2×1-reconstructed Si(100) with both atoms of each dimer terminated by one Cl apiece, B2H6 adsorbed, supercell area of 1.18 nm² by r²SCAN+rVV10 => minimum B(molecule)–Cl(surface) distance 3.39 angstrom